First-principles data

wurtzite AlN (#186), Be_Al–V_Al complex, charge -1, spin 3/2, about Cs symmetry, nucleus: Al with 4 N at 1.87 to 1.91 Å, 1.87 Å from the atom with the most spin, mean of 2 alike by HSE06 (remark: a state with opposed spins is lower; the ground state is unsure; the sign means little, as η is near 1) => e²qQ/h of ²⁷Al 4.67 MHz, quadrupole asymmetry parameter 0.91
sapphire (Al2O3), Ga_Al–Mg_Al complex, charge +2, spin 3/2, about C1 symmetry, nucleus: Al with 6 O at 1.83 to 2.00 Å, 2.0 Å from the atom with the most spin by PBEsol on HSE06 geometries => e²qQ/h of ²⁷Al 5.23 MHz, N↑ − N↓ in the atom's Voronoi cell -0.012 electrons